Computed values

PET-OMAD-S+D3(BJ) (machine-learned potential) predicts that BaB6 (Pm-3m) (-2.4% equibiaxial strain in (110)) (remark: without LO-TO splitting) has an ω_max(Γ) of 1197 1/cm.